Simulation summary

Q: What does r2SCAN meta-GGA give for La2Zn15Al2 (R-3m)?
A: The formation energy is -0.3 eV/atom.

Task: estimate the r²SCANh result for Ca3Zn3Te2O12 (Ia-3d) (remark: without LO-TO splitting).
Answer: maximum zone-center phonon frequency (no LO-TO splitting) 781 cm-1

Task: estimate the r2SCAN meta-GGA result for Cr3B4 (Immm) (spin-paired calculation).
Answer: K_0 315 GPa

Q: What does r2SCAN meta-GGA give for ordered Sn0.5Si0.5O2 (I-4)?
A: The formation energy is -2.2 eV/atom.

Q: What does r2SCAN meta-GGA give for LuCu4Al8 (I4/mmm)?
A: The K_0 is 116 GPa.

Q: What does r²SCAN+DMFT at 600 K, paramagnetic, with an assumed rate for phonons give for CrTi4N5 (I4/mmm) (remark: with mostly assumed scattering)?
A: The DMFT resistivity at 600 K is 41 μΩ-cm and the Seebeck coefficient S at T = 600 K from dynamical mean-field theory is -1.4 μV/K.

Q: What does r²SCAN+rVV10 give for the (103) surface plane of Hf2Hg (I4/mmm)?
A: The γ_surf is 1.9 J/m2.

Q: What does r2SCAN meta-GGA give for the (0001) surface of GdV6Sn6 (P6/mmm)?
A: The γ_surf is 1.3 J/m2.

Q: What does r²SCAN+rVV10 give for PbCu2HgTe2S2 (C2)?
A: The modulus of rigidity (G) is 17 GPa and the Young's modulus is 46 GPa.

Task: estimate the r²SCAN+rVV10 result for Ag2MgSiSe4 (I-4).
Answer: κ_L along a at 300 K (BTE, r2SCAN) 0.46 W/m·K, κ_L along b at 300 K (r2SCAN, phonon BTE) 0.46 W/m·K, lattice contribution to the c-axis thermal conductivity at 300 K from Boltzmann transport theory at the r2SCAN level 0.42 W/m·K, phonon mean free path at 50% cumulative lattice thermal conductivity at 300 K (BTE, r2SCAN) 2.3 nm, average LTC at 300 K excluding isotope scattering, from r2SCAN Boltzmann transport calculations 0.45 W/m·K and four-phonon scattering fraction for heat-carrying modes at 300 K from the Boltzmann transport equation with r2SCAN 35.6 %

Experimentally, Sc2S3 (Fddd) has a formation enthalpy of -1171.5 kJ/mol (298 K).
Task: estimate the r2SCAN meta-GGA result for scandium(III) sulfide (Fddd).
Answer: formation energy -2.2 eV/atom

Q: What does r2SCAN meta-GGA give for the (31-1) surface plane of GaGeO3 (C2/c)?
A: The γ_surf is 0.2 J/m2.

Task: estimate the r2SCAN meta-GGA result for the (170) surface plane of ScNiGa2 (Cmcm) (spin-paired calculation).
Answer: γ_surf 1.6 J/m2

Task: estimate the DFT (PBEsol) result for the (001) surface of Ti2ZnIn (P4/mmm).
Answer: γ_surf 2.0 J/m2

Q: What does HSE06 hybrid DFT give for RbCa2Nb3O10 (P4/mmm)?
A: The calculated minimum vertical gap between the valence and conduction bands is 3.54 eV.

Task: estimate the r2SCAN meta-GGA result for the (111) surface plane of Cr3Si-type Nb3Si.
Answer: γ_surf 2.2 J/m2

Q: What does strained cells' levels (r²SCAN, without spin-orbit coupling) give for bismuth indate (Pna21)?
A: The electron DP constant is 2.3 eV.

Task: estimate the HSE06 hybrid DFT result for Bi14WO24 (P1).
Answer: net magnetization 0.0 μB per atom

Task: estimate the Boltzmann equation in r²SCAN+rVV10 result for Sb2SeBr (R-3m).
Answer: coherence fraction κ_C/(κ_P + κ_C) at 300 K from r2SCAN BTE calculations 10.17 %, max/min LTC anisotropy at 300 K (DFT-r2SCAN + BTE) 5.36, κ_lat along the lowest-conductivity axis (T = 300 K, BTE, r²SCAN) 0.38 W/m·K, mean ratio of phonon line width to phonon frequency at 300 K (DFT-BTE, r2SCAN) 6.26 % and isotropically averaged lattice contribution to the thermal conductivity at 300 K (vdW-corrected r2SCAN) 1.5 W/m·K

Task: estimate the r²SCAN with independent particles and HSE06's gap, where absorption reaches 1 per μm result for 3R-molybdenum disulfide (R3m) (remark: by direct transitions alone, 0.73 eV above the indirect gap).
Answer: photon energy at α = 1 × 10⁴ cm⁻¹ 2.13 eV

Q: What does r²SCAN+rVV10 give for the (101) surface plane of Bi3Te2Se2 (C2/m)?
A: The γ_surf is 0.3 J/m2.

Task: estimate the optB86b-vdW result for La4ZrN4 (R-3m).
Answer: density ρ 6.96 g/cm^3, formation energy with respect to competing phases 48 meV/atom and D(E_F) 0.56 per eV per atom

Q: What does r2SCAN meta-GGA give for NaSr4Ge3 (I4/mcm)?
A: The density ρ is 3.84 g/cm^3, the formation energy with respect to competing phases is 28 meV/atom, the atomisation energy per atom is 3.06 eV/atom and the D(E_F) is 0.73 per eV per atom.

Task: estimate the r2SCAN meta-GGA result for La5Bi4Se (Immm).
Answer: density ρ 7.58 g/cm^3, formation energy with respect to competing phases 12 meV/atom, atomisation energy per atom 4.62 eV/atom and D(E_F) 0.31 per eV per atom